Calculated properties

Compound	Space group	Theory	Theoretical Eg [eV]
BaHfTe₄	C2/m	DFT-HSE06	0.00
SrTe2I	Cmcm	r2SCAN+rVV10	0.00